We ran HSE06 at r²SCAN's lattice on an interstitial N atom complexed with an interstitial C atom (N_i–C_i) in diamond cubic silicon [Fd-3m] (charge -1, Cs symmetry, local vibrational mode: the highest of 6, mainly a stretch of Si-C) and found that its harmonic vibrational frequency (64-site supercell, single k-point) is 1172 cm⁻¹.

When Hf-site Sn complexed with Hf-site Si (Sn_Hf–Si_Hf) in baddeleyite-type hafnia (charge -2, C1 symmetry, local vibrational mode: the 2nd highest of 3) is calculated with RPBE at r²SCAN's lattice (remark: its lab check passed, but had no case like this; the structure may be metastable in r2SCAN), the harmonic vibrational frequency is 861 cm⁻¹.

When the band of the rock of GeH3 bonded to Si (mixed with the motion of the slab's own bonds; 4 modes per cell) at the reacting site after the step Ge2H6(g) → GeH3* + GeH3* (at the two atoms of one dimer (bare Si and bare Si)) on otherwise hydrogen-passivated Si0.25Ge0.75(001)-2×1 surface (in-plane cell area of 2.5 nm²) is calculated with rev-vdW-DF2 (remark: the product may have lower forms), the ω_harm (intensity-weighted mean) is 449 cm⁻¹.

When the band of the bend of OH bonded to Si (the higher in wavenumber of 2 such; one mode per cell) at the reacting site after the step O-H* + SiH3(NiPr2) → O-SiH3* + HNiPr2 on SiO2(101) (α-cristobalite, 4.9 single silanols/nm²) (in-plane cell area of 1.6 nm²) is calculated with PBEsol (remark: such values missed their lab check in r2SCAN+rVV10; the product may have lower forms; less sure, as it couples to atoms that were held), the harmonic frequency is 895 cm⁻¹.

We ran r²SCAN+rVV10 on the band of the bend of OH bonded to Hf (mixed with the bend of OH bonded to two Al; one mode per cell) at the reacting site after the step O-HfCl3* + H2O → O-HfCl2(OH)* + HCl (earlier: HfCl4 binds at O-H and loses Cl as HCl) on (0001)-oriented α-Al2O3 with a hydroxylated surface (15.3 bridging OH sites/nm²) (in-plane cell area of 1.4 nm²) (remark: such values missed their lab check in r2SCAN+rVV10; the product may have lower forms; less sure, as it couples to atoms that were held) and found that its harmonic frequency is 495 cm⁻¹.

We ran r²SCAN+rVV10 on the band of the antisymmetric N-H stretch of weakly hydrogen-bonded NH2 bonded to Si (4 modes per cell) at the reacting site before the step N-MoF5* + N2H4 → N-MoF4(NHNH2)* + HF (earlier: MoF6 binds at N-H and loses F as HF; one surface proton had also moved) on β-phase Si3N4 (0001) surface with areal densities of 6.0 NH2/nm² and 6.0 NH/nm² (in-plane cell area of 1.5 nm²) (remark: such values missed their lab check in r2SCAN+rVV10) and found that its ω_harm (intensity-weighted mean) is 3611 cm⁻¹ and its ω_harm (D in place of H) is 2661 cm⁻¹.

When the band of the antisymmetric deformation of SiH3 bonded to Si (2 modes per cell) at the reacting site after the step Si2H6(g) → Si2H5* + H* (at neighbouring atoms of two dimers in one row (bare Ge and bare Ge)) on bare Ge(001)-2×1 (in-plane cell area of 2.6 nm²) is calculated with r²SCAN+rVV10 (remark: the product may have lower forms), the ω_harm (intensity-weighted mean) is 929 cm⁻¹ and the ω_harm (D in place of H) is 668 cm⁻¹.

When an interstitial H atom complexed with C-site P (H_i–P_C) in 4H-silicon carbide (4H polytype, charge 0, Cs symmetry, local vibrational mode: the 2nd highest of 3) is calculated with HSE06 at r²SCAN's lattice, the harmonic vibrational frequency is 1462 cm⁻¹.

When a vacancy of Al next to interstitial H in wurtzite AlN [P63mc] (charge 0, Cs symmetry, local vibrational mode: the 2nd highest of 3, a bend or wag of H across its bond to N) is calculated with RPBE at r²SCAN's lattice (remark: the ground state's spin is unsure), the harmonic vibrational frequency is 928 cm⁻¹.

When the band of the torsion of OH bonded to Ga (mixed with the Ga-O stretch of OH2 bonded to Ga; the 3rd highest in wavenumber of 4 such; 2 modes per cell) on GaN(0001) with 0.75 ML OH and 0.25 ML H2O on the top-layer Ga atoms (in-plane cell area of 1.0 nm²) is calculated with r²SCAN+rVV10 (remark: the slab has an unscreened polarization field), the ω_harm (intensity-weighted mean) is 464 cm⁻¹.

We ran ωB97X-D3(BJ) on gaseous HfOF2⁻ (doublet, anion of: difluorooxohafnium) and found that its harmonic normal-mode frequency no. 1 of 6 counted from the lowest is 123 cm⁻¹, its harmonic normal-mode frequency no. 2 of 6 counted from the lowest is 170 cm⁻¹, its harmonic normal-mode frequency no. 3 of 6 counted from the lowest is 217 cm⁻¹, its harmonic normal-mode frequency no. 4 of 6 counted from the lowest is 538 cm⁻¹, its harmonic normal-mode frequency no. 5 of 6 counted from the lowest is 543 cm⁻¹ and its harmonic normal-mode frequency no. 6 of 6 counted from the lowest is 874 cm⁻¹.

We ran HSE06 at r²SCAN's lattice on an interstitial H atom complexed with Mg on a lattice site (H_i–Mg_C) in carbon [Fd-3m] (charge +1, Cs but nearly C3v symmetry, local vibrational mode: the only one, mainly a stretch of C-H) (remark: rough, as the stretch pulls hard on its neighbours) and found that its harmonic vibrational frequency is 4128 cm⁻¹.